First-principles data

MnO (manganese(II) oxide) (I-4m2, tetragonal), start: HSE06; DFT (HSE06); HSE06 generalized Kohn–Sham gap underlying the G₀W₀ calculation 1.74 eV
KZnCrO3 (R3m, rhombohedral), start: HSE06; DFT (HSE06); HSE06 generalized Kohn–Sham gap underlying the G₀W₀ calculation 4.22 eV
K3Mn2P2F (I4/mmm, tetragonal), start: HSE06; DFT (HSE06); HSE06 generalized Kohn–Sham gap underlying the G₀W₀ calculation 1.14 eV
CoCrF6 (P-1), start: HSE06; DFT (HSE06); HSE06 generalized Kohn–Sham gap underlying the G₀W₀ calculation 2.56 eV